low-density non-crystalline InGaZnO₄ (mass density 5.24 g/cm³), O atom (bonded to 2 In, 1 Ga and 1 Zn; 3.68 Å from the defect) at an O vacancy holding one H (charge -1; as H on metal; the missing O was bonded to 2 Ga and 1 Zn; nearest metals Zn at 1.5 Å, Ga at 1.7 Å, Ga at 2.1 Å, In at 3.3 Å and In at 3.8 Å)
functional: DFT-r2SCAN
remark: not checked against measurements; a learned potential made the glass; metals trap two of the electrons, and in HSE06 such forms are almost never as stable as charge +1; without the cell's charged background, about 0.2 eV higher per unit of positive charge; with the core hole its sign may differ
initial-state O 1s binding-energy shift (relative to its element's mean in the defect-free film): 0.31 eV
initial-state O 1s binding-energy shift (relative to the same atom without the defect): -0.30 eV